DFT results

With r2SCAN ΔSCF on r2SCAN+rVV10 geometries, we obtain for a surface Cu atom (bonded to 9 Cu, and to N of the adsorbate; 0.1 Å above the adsorbate-free surface's top heavy atom) beside intact adsorbed NH3 on adsorbate-free Cu(111) (coverage 1.14 per nm²) a Cu 2p3/2 core-level binding energy relative to EF (calibrated against one experimental peak) of 932.52 eV, a Cu 2p3/2 binding energy shift relative to the substrate peak of -0.28 eV, a Cu 2p3/2 BE shift from the substrate line (initial-state part only) of -0.19 eV and a Cu 2p3/2 XPS shift due to final-state effects, measured from the substrate's own peak of -0.09 eV.